With PBEsol, we obtain for Cu1 Ga2 La1 [Cmmm, No. 65] (pressure: 9 GPa) a density of states within about 0.2 eV of the Fermi level of 0.725 states/eV per atom. With r2SCAN, we obtain for Br1 N1 Ti2 [P-6m2, No. 187] (biaxial ε∥ = -1%, (0001) plane) a density of states within about 0.2 eV of the Fermi level of 0.452 states/eV per atom and a mean Fermi velocity of 3.054 10⁵ m/s. With PBE+U, we obtain for Al1 Mn4 O8 Zn1 [F-43m, No. 216] a largest spin moment on one atom of 4.230 μB. With GW (G0W0 from LDA), we obtain for trigonal Mg3Sb2 a theoretical smallest direct gap of 1.622 eV.